| crystal | symmetry | case | theory | calculated E_gap [eV] |
|---|---|---|---|---|
| CaInGeH | P3m1 | - | HSE06 | 0.9 |
| MoBr6 | P-31m | at 1.5 GPa | HSE06+D3(BJ) | 0.6 |